{"formula": "amorphous Al2O3 with a surface fluorine density of 7.2 nm⁻²", "case": "surface Al atom (bonded to F and 3 O, and to N of the adsorbate; 1.5 Å below the adsorbate-free surface's top heavy atom) beside intact adsorbed SiMe3(NMe2), surface concentration Γ = 0.90 nm⁻²", "xc": "r2SCAN+rVV10", "remark": "one small patch, and a learned potential made the glass; the surface is metastable, as it has a lower form; a bond of the surface opens", "d_Al-F [Å]": 1.82, "smallest bond length d(Al–O) [Å]": 1.83, "d_max(Al–O) [Å]": 1.95, "distance from surface Al to the bonded N atom of the adsorbate [Å]": 2.02}